Computed values

Task: estimate the BLYP result for Ti3Nb2AlRu6 (space group C2/m) (remark: doubtful: it includes the strain energy of another functional's geometry).
Answer: energy of mixing from TiNbRu2 and TiAlRu2 in the P4/mmm structure -56.60 meV/atom